[TASK] an As dangling bond (backed by two Ga and one In) with added OH near the interface of Al2O3 on In0.5Ga0.5As(110), 1.0 Å into the In0.5Ga0.5As from interface 2, the lower (110) face of In0.5Ga0.5As against Al2O3 (remark: one site in one model; shallow levels aren't counted; a lower structure may be missing; the passivant also bonds to other atoms): stable charge across the gap of In0.5Ga0.5As = 0.00 e
[DD-PBE0 on HSE06 geometries] HfZrO4 (Pc), C on O's site next to a vacancy of O, polar orthorhombic phase, Hf and Zr in alternate (001) planes, charge -1, spin 1/2, on the O site with 1 Hf and 2 Zr at a mean 2.11 Å and the O site with 2 Hf and 2 Zr at a mean 2.19 Å, about C1 symmetry, nucleus: Hf with 6 O at 2.09 to 2.29 Å and 1 C at 2.15 Å, 6.35 Å from the atom with the most spin (remark: this charge is never the stable one): net spin on the atom (in its Voronoi cell) = 0.018 electrons
[r2SCAN with a full core hole] amorphous InGaZnO4 quenched at 270 K/ps, O atom (neighbours Zn at 1.98 Å (which has 4 O), Zn at 2.11 Å (3 O), In at 2.13 Å (6 O), In at 2.16 Å (5 O); 2.82 Å from the defect) at an O vacancy (charge 0; the missing O was bonded to 2 In and 1 Zn; nearest metals Zn at 1.7 Å, In at 1.8 Å, In at 2.3 Å, Ga at 3.2 Å and Ga at 3.2 Å), 1 eV line broadening, absolute energy scale set by the measured peak of ZnO (remark: such values missed their lab check; a learned potential made the glass): onset of the O K-edge absorption (where the cross-section reaches 0.25 Mb) = 531.62 eV, centroid of the O K-edge absorption (over 528 to 548 eV) = 538.23 eV, peak energy of the O K-edge absorption (1st of 3 peaks) = 533.7 eV, peak energy of the O K-edge absorption (2nd of 3 peaks) = 535.8 eV, peak energy of the O K-edge absorption (3rd of 3 peaks) = 537.7 eV
[r2SCAN] N on Si's site near the interface of pseudomorphic Si0.75Ge0.25 on Si(001), interface 1, 2.4 Å into Si0.75Ge0.25, 4×Si coordination (remark: one site in one model; the same calculation in HSE06 missed its lab check): effective correlation energy U (charge 0) = 0.49 eV